Calculations on an O atom (bonded to 2 In and 1 Ga; to 2 In, 1 Ga and 1 Zn without the defect; 2.95 Å from the defect) at an O vacancy (charge 0; the missing O was bonded to 2 Ga and 1 Zn; nearest metals Ga at 1.1 Å, Zn at 2.1 Å, Ga at 2.8 Å, Ga at 3.0 Å and Ga at 3.2 Å) in a-InGaZnO4 with HSE06 on r²SCAN geometries (remark: such values missed their lab check; a learned potential made the glass) yield a nuclear quadrupole coupling constant C_Q of ¹⁷O of 3.67 MHz.